Simulation summary

When scheelite-type AgReO4 (+3.6% biaxial strain parallel to (100)) is calculated with PET-OMAD-S (machine-learned potential), the E_strained − E_unstrained is 6.207 meV/atom and the mean in-plane normal stress in the tension-positive convention is 1.833 GPa.